Simulation summary

Lu₂O₂Te (space group P3̄m1, No. 164) / HSE / computed band-gap energy 1.05 eV
MoZn2Al (space group P4/mmm), +4.5% shear strain between [100] and [001] / GGA-PBEsol / computed band-gap energy 0.00 eV
Ti₄AlSnC₂ (space group P6̄m2, No. 187) / HSE / computed band-gap energy 0.00 eV
Al₂BP₃ (space group I4̄m2, No. 119), +4.5% shear deformation between [110] and [001] / r²SCAN / computed band-gap energy 1.11 eV
thortveitite-type Sc₂Ge₂O₇ / HSE / computed band-gap energy 6.36 eV
Ta₃Mo₃Sb₂ (space group R32, No. 155), with the lattice vectors of V₃Mo₃Sb₂ / PBEsol+DMFT / computed band-gap energy 0.00 eV
RbNaZn₂As₂ (space group P3̄m1, No. 164) / GW (G0W0 from HSE06) / computed band-gap energy 1.31 eV
Ba₂CdSeO₆ (space group Fm3̄m, No. 225) / GW (G0W0 from r2SCAN) / computed band-gap energy 1.83 eV
BaSrAlGa3O8 (space group P3) / HSE / computed band-gap energy 4.97 eV
W2Mo2Si7Ge (space group I4mm) / HSE / computed band-gap energy 0.00 eV
RbCsSc₂S₄ (space group P6̄m2, No. 187) / GW (G0W0 from PBEsol) / computed band-gap energy 3.22 eV
LuRu₂RhB₂ (space group Cmmm, No. 65) / revTPSS / computed band-gap energy 0.00 eV